H at an interstitial site in low-density amorphous InGaZnO4, ρ = 5.53 g cm⁻³, 168-atom sample no. 8; HISS + transition-state theory with r2SCAN prefactors (remark: a learned potential made the glass; the activation energy is too high, to judge by measurements); log10 of the defect's diffusivity in cm²/s (charge +1, at 100 °C): -22.1; log10 of the defect's diffusivity in cm²/s (charge +1, at 200 °C): -17.6; log10 of the defect's diffusivity in cm²/s (charge +1, at 300 °C): -14.7; log10 of the defect's diffusivity in cm²/s (charge +1, at 400 °C): -12.6
amorphous SiO2 with 4.1 OH per 100 Å² of surface, reaction [C2H2N3]* + Hf(NMe2)4 → NMe2* + [C2H2N3]Hf(NMe2)3 (Hf(NMe2)4 = tetrakis(dimethylamido)hafnium) at a full inhibitor layer of 1,2,4-triazole (bound by triazole + OH* → C2H2N3* + H2O; 3.4 per nm²), 1.45 nm² cell; optB88-vdW//r2SCAN+rVV10 (remark: not checked against measurements; from a constrained structure, not a true saddle; one patch of a glass that a learned potential made; the slab has a lower form); transition-state energy (relative to the separated reactants): -0.45 eV; activation barrier (from the adsorbed state): 0.82 eV